bare W(110) versus amorphous Si3N4 with 4.3 NH2 and 4.3 NH per nm², initial uptake of tetrakis(dimethylamido)molybdenum after the inhibitor bis(dimethylamino)dimethylsilane (100 Pa; a layer with a one-molecule gap in each cell wherever it stays), precursor at 10 Pa; transition-state theory on optB88-vdW//r²SCAN+rVV10 (no better than guessing on published processes) (remark: r2SCAN+rVV10 missed its lab check on sticking probabilities; first steps on ideal surfaces, not a film's selectivity; one patch of a glass that a learned potential made; the reference surface relaxed to a lower form; the slab has a lower form; this approach missed its lab check on selectivity; uptake on W(110) may be too high); log10 of the uptake rate on W(110) over that on Si3N4 (150 °C): 3.6; log10 of the uptake rate on W(110) over that on Si3N4 (250 °C): 4.2; log10 of the uptake rate on W(110) over that on Si3N4 (350 °C): 4.6